Simulation summary

HISS predicts that an O-vacancy defect with 2 added H near the interface of amorphous HfO2 on amorphous SiO2, model 2 (0.3 Å into the amorphous HfO2 from interface 1) (remark: one site in one model; shallow levels aren't counted; the passivant doesn't stay bonded at the defect; includes a wider rearrangement of the stack; its depth differs with its charge) has an equilibrium trap charge state with E_F at E_v of a-HfO2 of 4 e and a defect charge state with the Fermi level at the conduction band edge of amorphous HfO2 of 0.00 e.